Crystal	Space group	Theory	Shear modulus [GPa]	Young's modulus [GPa]
In17TcSe27	No. 1	r²SCAN+rVV10	15	38
V(SH)S	No. 11	DFT-r2SCAN	13	35
CaAsP2	P-1	DFT-r2SCAN	31	77
CuSn2Sb3	No. 9	r²SCAN+rVV10	24	63
PSBr	No. 14	r²SCAN+rVV10	8	20
PbSc2O2	No. 139	DFT-r2SCAN	31	82
B33 HfNi	No. 63	DFT-r2SCAN	35	97
TaBe3	No. 166	DFT-r2SCAN	152	351
Ta14AuS2	No. 148	DFT-r2SCAN	97	253
NaSi	C2/c	DFT-r2SCAN	11	28
Rb2MnAs2	No. 72	DFT-r2SCAN	6	18
Sc3ZrO	P4/mmm	r²SCAN+rVV10	38	99
Zr5O2N	No. 15	DFT (LDA)	113	286
Zr32C31	No. 221	DFT-r2SCAN	169	404
half-Heusler LuPtBi	No. 216	DFT-r2SCAN	47	122
HfMnSb2	P-3m1	DFT-r2SCAN	42	105